Task: estimate the OFR2 result for MoTiZn$_{4}$ in P4/mmm.
Answer: DOS near E$_{F}$ (about ±0.2 eV) 0.416 states/eV per atom

Task: estimate the r²SCAN+D3(BJ) result for 1T-TiTe2 in P-3m1.
Answer: DOS near E$_{F}$ (about ±0.2 eV) 0.428 states/eV per atom and Fermi velocity averaged over the Fermi surface 3.995 10⁵ m/s

Task: estimate the BEEF-vdW result for ordered In$_{0.5}$Al$_{0.5}$Sb in Pmmn.
Answer: DOS near E$_{F}$ (about ±0.2 eV) 0.439 states/eV per atom

Task: estimate the PBEsol result for VRuAgAu in Pmmm.
Answer: DOS near E$_{F}$ (about ±0.2 eV) 0.608 states/eV per atom, spin polarization ratio near the Fermi energy 74.11 %, arithmetic mean of the Voigt and Reuss shear moduli 77.91 GPa, Hill-averaged Young's modulus 206.9 GPa, largest on-site spin moment 1.317 μB and Poisson's ratio (Voigt–Reuss–Hill average) 0.328

Q: What does HSE06 give for AlBNP in Pmm2 (ε$_{biax}$ = -1% in the (010) plane)?
A: The DOS near E$_{F}$ (about ±0.2 eV) is 0.137 states/eV per atom, the E$_{strain}$ is 2.117 meV/atom and the average in-plane stress (tensile positive) is -2.632 GPa.

Task: estimate the r2SCAN result for AgMgRuZr in P4mm.
Answer: DOS near E$_{F}$ (about ±0.2 eV) 0.493 states/eV per atom, Fermi velocity averaged over the Fermi surface 4.496 10⁵ m/s, Drude plasma energy ħω_p averaged over directions 4.247 eV, ħω_p,ab 3.905 eV, intraband plasma energy for polarisation parallel to the c axis 4.859 eV and direction-averaged ρλ 15.69 10⁻¹⁶ Ω m²

Q: What does WC give for Y3Rh2Ag in P4/mmm (-0.75% biaxial strain in the (001) plane) (remark: doubtful)?
A: The DOS near E$_{F}$ (about ±0.2 eV) is 0.727 states/eV per atom.

Q: What does r2SCAN give for O$_{4}$WY in Cmmm (-3% (001) biaxial strain, out-of-plane dimension fixed)?
A: The DOS near E$_{F}$ (about ±0.2 eV) is 0.383 states/eV per atom, the E$_{strain}$ is 31.16 meV/atom and the average in-plane stress (tensile positive) is -13.74 GPa.

Q: What does HSE06 give for GeVZn in P4/nmm?
A: The DOS near E$_{F}$ (about ±0.2 eV) is 0.364 states/eV per atom.

Task: estimate the MS2 result for SiTaTi in P4/nmm.
Answer: DOS near E$_{F}$ (about ±0.2 eV) 0.525 states/eV per atom

Q: What does r2SCAN give for C$_{2}$MoN$_{2}$Nb$_{3}$ in P4/mmm?
A: The DOS near E$_{F}$ (about ±0.2 eV) is 0.427 states/eV per atom.

Q: What does r2SCAN give for AgCu in R$\bar{3}$m?
A: The DOS near E$_{F}$ (about ±0.2 eV) is 0.273 states/eV per atom, the Fermi velocity averaged over the Fermi surface is 12.81 10⁵ m/s, the Drude plasma energy ħω_p averaged over directions is 9.052 eV, the ħω_p,ab is 9.137 eV, the intraband plasma energy for polarisation parallel to the c axis is 8.881 eV and the direction-averaged ρλ is 7.786 10⁻¹⁶ Ω m².